Calculated properties

crystal  space group  system  theory  ionization energy [eV]
rhombohedral CsPbAs (010) surface  #160  15.3 Å slab  PBEsol  3.03
Cs2NaFeH6  P-3m1  (11-20) surface, 9.2 Å film  HSE06  3.64
SrIn₂SnO₆  -  slab cut parallel to the (11-20) plane, approximately 11 Å thick, indexed in the ordered unit cell, with S on the outermost O sites  WC  6.36
trigonal ordered Sc₀.₅In₀.₅N (11-20) surface  #156  8.9 Å slab  r2SCAN  4.56
rhombohedral ordered GeS₀.₂Se₀.₆Te₀.₂ (11-20) surface  #160  5.9 Å slab  PBEsol  4.81
LaInOSe2  P4/nmm  (100) surface, 6.1 Å film  HSE06  4.73
cubic Fr₃FeF₆ (110) surface  #225  6.8 Å slab  PBEsol  4.76
monoclinic ordered BiSbSe₁.₅Te₁.₅  #10  atomically thin sheet, 2-layer slab  rVV10  5.33
orthorhombic ordered In₀.₅Ga₀.₅Se  #44  atomically thin sheet, layer count 1  rev-vdW-DF2  5.99
K2AuAgO4  Amm2  (010) surface, 4.3 Å film  PBEsol  3.69
rhombohedral TeSe₂  #166  atomically thin sheet, 3-layer slab  rev-vdW-DF2  5.65
tetragonal CeCuOTe (100) surface  #129  4.0 Å slab  r2SCAN  3.63
CdSn₂O₂Br₂  -  substitutional N impurity at the O site in a sheet, x_N = 10%  PBEsol  5.65
tetragonal ordered Mg₀.₂Hg₀.₄Zn₀.₄Te (100) surface  #119  6.7 Å slab  HSE06  5.42
BaInTaO₅  -  slab cut parallel to the (110) plane, approximately 11 Å thick, indexed in the ordered unit cell, with Ca on the outermost Ba sites  HSE06  7.36
orthorhombic HgZn₂S₃ (010) surface  #43  17.6 Å slab  PBEsol+D3(BJ)  5.88